{"formula": "HfVAl", "sg": "Imma", "xc": "r²SCAN with spin–orbit coupling", "anisotropy constant K [MJ/m³]": 1.83, "MAE [meV per magnetic atom]": 0.60}
{"formula": "Cs3RbTl2Br6", "sg": "C2/m", "xc": "r²SCAN+rVV10", "electron effective mass me* at 6° from a [m0]": 0.55, "electron effective mass along the b axis [m0]": 0.56, "electron effective mass at 6° from c* [m0]": 0.89}